Computed values

Formula; Space group; Case; Functional; Remark; Result
Sb2O3; Fd-3m; +1% biaxial strain in the (001) plane; r²SCAN+D3(BJ); -; "ΔE vs. the undeformed cell 0.306 meV/atom; average in-plane normal stress (+ tensile, − compressive) 0.517 GPa"
Ag2AlCu2; R3m, #160; [0001] axis strained uniaxially by +2.4%; DFT-PBEsol; -; ΔE vs. the undeformed cell 3.260 meV/atom
ZrTi3O8; P-4m2; -0.75% uniaxial strain along [110]; GFN1-xTB (tight binding); -; "ΔE vs. the undeformed cell 0.278 meV/atom; σ_uniaxial (tensile > 0) -1.097 GPa"
GeO4Sn; P21/c, #14; +0.8% biaxial strain parallel to (001); rigid-ion Morse (force field); -; "ΔE vs. the undeformed cell 2.141 meV/atom; average in-plane normal stress (+ tensile, − compressive) 4.207 GPa"
Al3InN4; P63mc, #186; +2% biaxial strain parallel to (0001); DFT-PBEsol; -; "ΔE vs. the undeformed cell 10.41 meV/atom; average in-plane normal stress (+ tensile, − compressive) 7.098 GPa"
AuPd; R-3m, #166; +0.8% biaxial strain parallel to (0001); PET-MAD-S 1.6 (machine-learned potential); -; "ΔE vs. the undeformed cell 1.111 meV/atom; average in-plane normal stress (+ tensile, − compressive) 1.360 GPa"
Mg3O5Zn2; R-3m, #166; +3% strain along [0001], no Poisson relaxation; rigid-ion Morse (force field); -; "ΔE vs. the undeformed cell 8.213 meV/atom; σ_uniaxial (tensile > 0) 9.315 GPa"
Mo3S8W; Pmm2, #25; shear strain of +5.4% between the [100] and [010] directions; PBE+D3(BJ); -; "ΔE vs. the undeformed cell 2.993 meV/atom; shear stress 0.921 GPa"
WS2; -; sheet, +4.5% uniaxial strain along a shortest lattice vector; rSCAN; -; "ΔE vs. the undeformed cell 23.71 meV/atom; 2D uniaxial stress σ (positive in tension) 5.564 N/m"
Cs2CuScCl6; P-3m1; -0.5% biaxial strain in the (11-20) plane; SevenNet-l3i5 (machine-learned potential); -; "ΔE vs. the undeformed cell -1.419 meV/atom; average in-plane normal stress (+ tensile, − compressive) -0.284 GPa"
MoO4Rb2; C2/m, #12; +2.25% strain along [100], no Poisson relaxation; DFT-PBE; doubtful: it includes the strain energy of another functional's geometry; ΔE vs. the undeformed cell -4.042 meV/atom
AsGa3In3P5; P3m1, #156; shear strain of +4.5% between the [1-100] and [0001] directions; GFN1-xTB (tight binding); -; "ΔE vs. the undeformed cell 3.119 meV/atom; shear stress 0.901 GPa"
ZrNiSi2; Pmn21; -1.5% uniaxial strain along [001]; PET-OMat-S (machine-learned potential); -; "ΔE vs. the undeformed cell 1.322 meV/atom; σ_uniaxial (tensile > 0) -1.925 GPa"
Al4AsGa4P7; P3m1, #156; [0001] axis strained uniaxially by +0.5%; GFN1-xTB (tight binding); -; "ΔE vs. the undeformed cell 0.224 meV/atom; σ_uniaxial (tensile > 0) 0.648 GPa"
YGaAl2O6; R32; +3% biaxial strain in the (0001) plane; DFT-PBE; -; "ΔE vs. the undeformed cell 21.51 meV/atom; average in-plane normal stress (+ tensile, − compressive) 10.69 GPa"
B2 RuV; Pm-3m, #221; +2% biaxial strain parallel to (001); SevenNet-l3i5 (machine-learned potential); -; "ΔE vs. the undeformed cell 8.733 meV/atom; average in-plane normal stress (+ tensile, − compressive) 5.181 GPa"